Calculated properties

DFT (LDA) gives the (010) surface of PtNiSi2 [Pmc21] (17.4 Å film) a work function of 4.78 eV. DFT-PBEsol predicts that the (100) facet of Ni1 Pd1 Si2 [Pmn2<sub>1</sub>] (8.5 Å film) has a work function of 4.81 eV. DFT (LDA) predicts that a slab cut parallel to the (101) plane of Pd1 Pt1 (about 11 Å thick ({111} on the underlying cubic axes), with Au for the outermost Pd) has a work function of 5.99 eV. DFT (LDA) gives the (110) facet of Au1 Mn1 Zn2 [P4/mmm] (5.9 Å film) a work function of 4.57 eV.